When the etch step *MoOF2 + *F → MoOF3(g) (the Mo is an adatom, and takes F from the terrace) on (110) surface of molybdenum carrying 8.0 F per nm² on the terrace (1.12 nm² cell) is calculated with rev-vdW-DF2//r2SCAN+rVV10 (remark: not checked against measurements; a structure isn't fully relaxed), the reaction energy excluding product desorption is 0.21 eV and the reaction energy, final state the adsorbed product in its most stable form found is -0.13 eV.

We ran r2SCAN+rVV10 on aniline adsorbed on Si0.5Ge0.5(100), with OH on each dimer's Si and H on its Ge, on alternate sides of the row (1.22 nm² cell) (remark: one random arrangement of the alloy) and found that its shortest distance from the molecule's N to the surface's H is 1.92 angstrom.

We ran ωB97M-V//ωB97X-D3(BJ) on gaseous Pd(PMe3) (name: (trimethylphosphine)palladium) and found that its E(cation, optimized) − E(cation, neutral geometry) is -0.19 eV.

When oxygen vacancy near the a-Al2O3/a-InGaZn4O7 interface (1.4 Å into the amorphous InGaZn4O7 from interface 2, at a site bonded to 2 In + 2 Zn) is calculated with HISS (remark: one site in one model; shallow levels aren't counted; a lower structure may be missing), the stable charge state at the VBM of amorphous InGaZn4O7 is 2 e and the equilibrium defect charge in the n-type limit, E_F = E_C of amorphous InGaZn4O7 is 0.00 e.